First-principles data

Ca2PdCuP2 (space group P-6m2) was studied in r2SCAN, where its bulk modulus equals 84 GPa.

Nb₂Pd (space group No. 129) (in the V₂Pd lattice) was studied in vdW-DF-cx, where its electronic density of states near the Fermi level (within about 0.2 eV) equals 0.708 states/eV per atom.

Within AM05, CdZn₅STe₃Se₂ (space group No. 8) is found to have a V/N of 25.6 Å³/atom.

ZrRuIrIn (space group No. 119) was studied in PBEsol, where its electronic density of states near the Fermi level (within about 0.4 eV) equals 0.228 states/eV per atom and its maximum phonon frequency at Γ (simulation cell) equals 229.6 cm⁻¹.

MgZnSi₂Sb₃P (space group No. 1) was studied in HSE06, where its calculated band gap equals 1.27 eV.

Within r2SCAN, Cs₂KRbO₄Cl₂ (space group No. 8) (remark: doubtful: the average over energy may be far from the value at the Fermi level itself, and can even change the other way) is found to have an electronic density of states near the Fermi level (within about 0.4 eV) of 1.051 states/eV per atom.

Within LDA, CoNiAl4 (space group P4/mmm) (remark: doubtful) is found to have a ΔE_mix vs. Fm3̄m CoAl₂ and Fm3̄m NiAl₂ of -1.796 meV per atom.

Within PBEsol, delafossite CuInO2 (space group R-3m) (+1.2% shear strain between [0001] and [1-100]) is found to have a calculated band gap of 0.37 eV.

CaTl₂I₄ (space group No. 12) was studied in LDA (remark: doubtful: it includes the strain energy of another functional's geometry), where its E_form equals -1.28 eV atom⁻¹.

Within HSE06, SrPtP₂ (space group No. 10) is found to have a Debye temperature from elastic constants of 300.4 K.

PtSeTe (space group No. 12) ([010]–[001] shear strain: +1.5%) was studied in r²SCAN+D3(BJ), where its minimum optical phonon frequency ω_min at the Γ point (imaginary modes negative) equals 76.29 cm⁻¹.

NaCaLaF₆ (space group No. 143) (-3% (0001) biaxial strain) was studied in PBEsol, where its static ε_r equals 9.7.